r2SCAN+rVV10 gives the reaction O-H* + MoF6 → O-MoF5* + HF on methylated amorphous SiO₂ with 2.8 × 10¹⁴ Si-CH₃/cm² and 1.4 × 10¹⁴ OH/cm² (SiOCH model) (1.45 nm² periodic slab model) (remark: one patch of a glass that a learned potential made; the slab may have a lower form) a dTS(H–F) of the bond formed in the reaction of 1.08 Å, a dTS(Mo–O) of the bond formed in the reaction of 2.04 Å, a dTS(O–H) of the bond cleaved in the reaction of 1.26 Å, a dTS(Mo–F) of the bond cleaved in the reaction of 2.20 Å, a minimum possible magnitude of the transition state's imaginary frequency of 354 cm^-1 and a zero-point energy correction to the transition-state energy relative to the separated reactants of -0.03 eV.